ScTiN2 (R-3m, No. 166) (wavelength: 633, thickness: 10) was studied in r2SCAN, where its variation of reflectance R with polarisation at 633 nm equals 7 points. Within PBEsol, La2ON (R-3m, No. 166) (wavelength: 633, thickness: 10) is found to have a variation of reflectance R with polarisation at 633 nm of 7 points, an average 400–700 nm optical absorption per particle volume for a small spherical nanoparticle in water of 10.0 μm² per μm³, an average 700–1350 nm optical absorption per particle volume for a small spherical nanoparticle in water of 40.1 μm² per μm³ and a mean interband contribution to Im ε between 800 and 2500 nm of 0.5. Li2Sr2Nb3O10 (I4/mmm, No. 139) was studied in r²SCAN+rVV10, where its variation of reflectance R with polarisation at 633 nm equals 11 points. Within r2SCAN, Sc2TiN3 (P-3m1, No. 164) is found to have a variation of reflectance R with polarisation at 633 nm of 10 points, a mean interband contribution to Im ε between 800 and 2500 nm of 10.7, an average 700–1350 nm optical absorption per particle volume for a small spherical nanoparticle in water of 19.3 μm² per μm³ and an average 400–700 nm optical absorption per particle volume for a small spherical nanoparticle in water of 14.0 μm² per μm³. Within r2SCAN, Ni15O16 (R-3m) is found to have a variation of reflectance R with polarisation at 633 nm of 2 points, a mean interband contribution to Im ε between 800 and 2500 nm of 2.9, an average 700–1350 nm optical absorption per particle volume for a small spherical nanoparticle in water of 3.4 μm² per μm³ and an average 400–700 nm optical absorption per particle volume for a small spherical nanoparticle in water of 3.3 μm² per μm³. Within r2SCAN, Sc2AsSe (I41/amd, No. 141) is found to have a variation of reflectance R with polarisation at 633 nm of 2 points and an a* minus b* in the CIE L*a*b* colour space of 3.8. Within r²SCAN+rVV10, Pr4AsSe3 (I4/mmm) is found to have a variation of reflectance R with polarisation at 633 nm of 6 points and an a* minus b* in the CIE L*a*b* colour space of 40.8. Within r2SCAN, Ni2FeO4 (Fd-3m, No. 227) is found to have a variation of reflectance R with polarisation at 633 nm of 0 points, a mean interband contribution to Im ε between 800 and 2500 nm of 6.1, an average 700–1350 nm optical absorption per particle volume for a small spherical nanoparticle in water of 8.5 μm² per μm³ and an average 400–700 nm optical absorption per particle volume for a small spherical nanoparticle in water of 9.3 μm² per μm³. Cs2Rb4O (I4/mmm) was studied in r2SCAN, where its variation of reflectance R with polarisation at 633 nm equals 22 points, its mean interband contribution to Im ε between 800 and 2500 nm equals 7.0, its average 700–1350 nm optical absorption per particle volume for a small spherical nanoparticle in water equals 48.2 μm² per μm³ and its average 400–700 nm optical absorption per particle volume for a small spherical nanoparticle in water equals 17.3 μm² per μm³. Within PBEsol, Ho5S7 (C2/m, No. 12) (wavelength: 633, thickness: 10) is found to have a variation of reflectance R with polarisation at 633 nm of 6 points, an average 400–700 nm optical absorption per particle volume for a small spherical nanoparticle in water of 2.9 μm² per μm³, an average 700–1350 nm optical absorption per particle volume for a small spherical nanoparticle in water of 8.3 μm² per μm³ and a mean interband contribution to Im ε between 800 and 2500 nm of 3.5. TaNb2WS8 (Imm2, No. 44) was studied in r2SCAN, where its variation of reflectance R with polarisation at 633 nm equals 7 points. Sr2MgReO6 (C2/m, No. 12) was studied in r2SCAN, where its variation of reflectance R with polarisation at 633 nm equals 1 points, its mean interband contribution to Im ε between 800 and 2500 nm equals 0.5, its average 700–1350 nm optical absorption per particle volume for a small spherical nanoparticle in water equals 1.08 μm² per μm³ and its average 400–700 nm optical absorption per particle volume for a small spherical nanoparticle in water equals 0.4 μm² per μm³.